At the r²SCAN level, Mg3Au2Ga3 (Cmcm, no. 63) shows an electric field gradient (EFG) V_zz at gold nuclei of 17.2 ×10²¹ V/m², an EFG asymmetry parameter η at the Au site of 0.34, a magnitude of the Au quadrupole coupling constant of 227 MHz and a highest NQR transition frequency for Au of 116 MHz.

At the r²SCAN level, AuZr4N3 (P6_3/mmc, no. 194) shows an electric field gradient (EFG) V_zz at gold nuclei of -46.4 ×10²¹ V/m², an EFG asymmetry parameter η at the Au site of 0.00, a magnitude of the Au quadrupole coupling constant of 614 MHz and a highest NQR transition frequency for Au of 307 MHz.

At the r²SCAN level, Sr3Au2Sn (P4/mmm, no. 123) shows an electric field gradient (EFG) V_zz at gold nuclei of 5.52 ×10²¹ V/m², an EFG asymmetry parameter η at the Au site of 0.00, a magnitude of the Au quadrupole coupling constant of 73.0 MHz and a highest NQR transition frequency for Au of 36.5 MHz.

According to r²SCAN, Ca2Cu3AuSn4 (P-4m2, no. 115) has an electric field gradient (EFG) V_zz at gold nuclei of -3.13 ×10²¹ V/m² and an EFG asymmetry parameter η at the Au site of 0.00.

According to r²SCAN, Mg3IrIn3 (P6_3/mmc, no. 194) has an electric field gradient (EFG) V_zz at iridium nuclei of -7.09 ×10²¹ V/m² and an EFG asymmetry parameter η at the Ir site of 0.00.

At the r²SCAN level, Ba2AuSn3 (Fmmm, no. 69) shows an electric field gradient (EFG) V_zz at gold nuclei of 25.0 ×10²¹ V/m², an EFG asymmetry parameter η at the Au site of 0.02, a magnitude of the Au quadrupole coupling constant of 331 MHz and a highest NQR transition frequency for Au of 166 MHz.

According to r²SCAN, HfMn2Pt9 (P4/mmm) has an electric field gradient (EFG) V_zz at hafnium nuclei of -2.24 ×10²¹ V/m², a magnitude of the Hf quadrupole coupling constant of 182 MHz and a highest NQR transition frequency for Hf of 39.0 MHz.

According to r²SCAN, Hf2AuP (R-3m, no. 166) has an electric field gradient (EFG) V_zz at hafnium nuclei of 4.52 ×10²¹ V/m², a magnitude of the Hf quadrupole coupling constant of 368 MHz, a highest NQR transition frequency for Hf of 78.9 MHz, an electric field gradient (EFG) V_zz at gold nuclei of -36.1 ×10²¹ V/m² and an EFG asymmetry parameter η at the Au site of 0.00.

At the r2SCAN+rVV10 level, Ba2SrCu (Cmcm) shows an electric field gradient (EFG) V_zz at barium nuclei of 2.49 ×10²¹ V/m², an EFG asymmetry parameter η at the Ba site of 0.17, a magnitude of the Ba quadrupole coupling constant of 14.2 MHz, a highest NQR transition frequency for Ba of 7.13 MHz, an electric field gradient (EFG) V_zz at strontium nuclei of 3.41 ×10²¹ V/m² and an EFG asymmetry parameter η at the Sr site of 0.48.

At the r²SCAN level, Zr3PdPt2In2Ga (Amm2, no. 38) shows an electric field gradient (EFG) V_zz at indium nuclei of 4.75 ×10²¹ V/m².

According to r²SCAN, Mg4AuBi (P4/mmm, no. 123) has an electric field gradient (EFG) V_zz at gold nuclei of -15.5 ×10²¹ V/m² and an EFG asymmetry parameter η at the Au site of 0.00.

According to r²SCAN, LaTiIr2Ga (I-4m2, no. 119) has an electric field gradient (EFG) V_zz at iridium nuclei of -29.8 ×10²¹ V/m², an EFG asymmetry parameter η at the Ir site of 0.78, a magnitude of the Ir quadrupole coupling constant of 589 MHz and a highest NQR transition frequency for Ir of 323 MHz.

At the r²SCAN level, Pd9PtBi2 (P4/mmm, no. 123) shows an electric field gradient (EFG) V_zz at platinum nuclei of -11.2 ×10²¹ V/m² and an EFG asymmetry parameter η at the Pt site of 0.00.

According to r²SCAN, WCrPt6 (P4/mmm, no. 123) has an electric field gradient (EFG) V_zz at tungsten nuclei of 0.61 ×10²¹ V/m².

At the r²SCAN level, La8Cu2Au (C2/m, no. 12) shows an electric field gradient (EFG) V_zz at gold nuclei of 7.09 ×10²¹ V/m² and an EFG asymmetry parameter η at the Au site of 0.54.

At the r2SCAN+rVV10 level, Cs2Tl2HgSe4 (P-1, no. 2) shows an electric field gradient (EFG) V_zz at mercury nuclei of -68.7 ×10²¹ V/m², an EFG asymmetry parameter η at the Hg site of 0.13, a magnitude of the Hg quadrupole coupling constant of 643 MHz and a highest NQR transition frequency for Hg of 323 MHz.

At the r²SCAN level, Ca5AuPb4 (P4/mmm, no. 123) shows an electric field gradient (EFG) V_zz at gold nuclei of 10.3 ×10²¹ V/m², an EFG asymmetry parameter η at the Au site of 0.00, a magnitude of the Au quadrupole coupling constant of 136 MHz and a highest NQR transition frequency for Au of 68.0 MHz.

According to r²SCAN, La5RhAu2N (Cmc2_1, no. 36) has an electric field gradient (EFG) V_zz at rhodium nuclei of 3.36 ×10²¹ V/m².

At the r²SCAN level, Hf2Pd6Au (C2/m, no. 12) shows an electric field gradient (EFG) V_zz at hafnium nuclei of 3.78 ×10²¹ V/m², an EFG asymmetry parameter η at the Hf site of 0.98, a highest NQR transition frequency for Hf of 59.1 MHz, an electric field gradient (EFG) V_zz at gold nuclei of -24.2 ×10²¹ V/m² and an EFG asymmetry parameter η at the Au site of 0.19.

According to r²SCAN, Sr2PtCuGa4 (Amm2, no. 38) has an electric field gradient (EFG) V_zz at platinum nuclei of 14.2 ×10²¹ V/m² and an EFG asymmetry parameter η at the Pt site of 0.55.

At the r²SCAN level, SrHgTi2O6 (C2/c, no. 15) shows an electric field gradient (EFG) V_zz at mercury nuclei of -52.3 ×10²¹ V/m² and an EFG asymmetry parameter η at the Hg site of 0.14.

At the r²SCAN level, Hf4Au2CN (P-3m1) shows an electric field gradient (EFG) V_zz at gold nuclei of -49.6 ×10²¹ V/m², an EFG asymmetry parameter η at the Au site of 0.00, a magnitude of the Au quadrupole coupling constant of 657 MHz and a highest NQR transition frequency for Au of 328 MHz.

At the r²SCAN level, Na2CrPuS4 (P2/m, no. 10) shows an electric field gradient (EFG) V_zz at chromium nuclei of -0.71 ×10²¹ V/m², an EFG asymmetry parameter η at the Cr site of 0.61, a magnitude of the Cr quadrupole coupling constant of 2.56 MHz and a highest NQR transition frequency for Cr of 1.36 MHz.

At the r²SCAN level, Pd6AuSb (P-6m2) shows an electric field gradient (EFG) V_zz at gold nuclei of 2.64 ×10²¹ V/m², an EFG asymmetry parameter η at the Au site of 0.00, a magnitude of the Au quadrupole coupling constant of 34.9 MHz and a highest NQR transition frequency for Au of 17.4 MHz.

According to r²SCAN, Y4IrGa3 (Pmm2, no. 25) has an electric field gradient (EFG) V_zz at iridium nuclei of 13.5 ×10²¹ V/m², an EFG asymmetry parameter η at the Ir site of 0.68, a magnitude of the Ir quadrupole coupling constant of 266 MHz and a highest NQR transition frequency for Ir of 143 MHz.

At the r²SCAN level, Mg3PdPt2 (P4/mmm) shows an electric field gradient (EFG) V_zz at platinum nuclei of 16.9 ×10²¹ V/m² and an EFG asymmetry parameter η at the Pt site of 0.00.

According to r²SCAN, MnAuGa (P-6m2, no. 187) has an electric field gradient (EFG) V_zz at gold nuclei of 14.9 ×10²¹ V/m² and an EFG asymmetry parameter η at the Au site of 0.00.

At the r²SCAN level, Zr3AuP (Cmcm, no. 63) shows an electric field gradient (EFG) V_zz at gold nuclei of -25.0 ×10²¹ V/m², an EFG asymmetry parameter η at the Au site of 0.40, a magnitude of the Au quadrupole coupling constant of 330 MHz and a highest NQR transition frequency for Au of 169 MHz.

At the r²SCAN level, BaRhIrCu (R3m, no. 160) shows an electric field gradient (EFG) V_zz at rhodium nuclei of 4.39 ×10²¹ V/m².

According to r²SCAN, SrPdIrO6 (P-31c, no. 163) has an electric field gradient (EFG) V_zz at iridium nuclei of 9.98 ×10²¹ V/m² and an EFG asymmetry parameter η at the Ir site of 0.00.

According to r²SCAN, YRhIrB2 (I-4m2, no. 119) has an electric field gradient (EFG) V_zz at iridium nuclei of 20.5 ×10²¹ V/m² and an EFG asymmetry parameter η at the Ir site of 0.00.

At the r²SCAN level, CePt2 (Fd-3m, no. 227) shows an electric field gradient (EFG) V_zz at platinum nuclei of -22.2 ×10²¹ V/m² and an EFG asymmetry parameter η at the Pt site of 0.00.